DFT results

We ran DFT-PBEsol on PdSnSe2 (R-3m) and found that its elastic Debye temperature θD is 242.7 K.
We ran v2-sregTM on a (11-20) film of TiAuAl (thickness ≈ 11 Å, Sn substituted for the outermost Al) and found that its computed E_gap is 0.0 eV.
When a (0001) slab of Ni3Au2In2 (R-3m) (13.3 Å thin film) is calculated with DFT-HSE06, the average DOS within approximately ±0.2 eV of the Fermi level is 0.371 states/eV per atom.
When TlAsP2Se6 (P21) is calculated with DFT-HSE06, the average distance d_avg from Tl to the 12 nearest atoms is 3.714 angstrom.
When a neutral O interstitial in CsRbK2OI2 (I4mm) (35-atom cell) is calculated with r2SCAN+D3(BJ), the computed largest spacing between adjacent energy levels near the Fermi level is 1.938 eV and the computed E_LUMO − E_HOMO is 1.938 eV.
We ran r2SCAN+SOC on Si substituting for Al (next to 9 Al and 3 Mo) in MoAl5 (R-3c) (1 in 40) (remark: doubtful: it includes the strain energy of another functional's geometry) and found that its energy of substitution is 0.7 eV.
When the (110) surface of Zr2RuZn (P4/mmm) (6.9 Å film) is calculated with PET-MAD-S 1.6 (machine-learned potential), the E_surf is 1.7 J m-2.
We ran BLYP on VMnAl2 (P4/mmm) and found that its average DOS within approximately ±0.4 eV of the Fermi level is 0.707 states/eV per atom, its spin polarization near the Fermi level is -5.02 % and its highest spin moment of any atom is 2.410 μB.
When Rb2Cd2OSe2 (C2/m) is calculated with CAM-B3LYP, the computed largest spacing between adjacent energy levels near the Fermi level is 4.939 eV and the computed E_LUMO − E_HOMO is 4.939 eV.
When Pb substituting for Mg in Mg2Pd5Al (Pbam) (1 in 8) is calculated with DFT-HSE06, the average DOS within approximately ±0.4 eV of the Fermi level is 0.190 states/eV per atom.
When a neutral Rh-on-Sb antisite (5-fold site) in La2YRh4Sb3 (P-4m2) (30-atom cell, from the pure elements) is calculated with DFT-r2SCAN, the formation energy is 2.0 eV.
We ran PBEsol+SOC on a (100) slab of YCoRuGe2 (I-4m2) (4.0 Å thin film) (remark: doubtful) and found that its highest spin moment of any atom is 0.637 μB.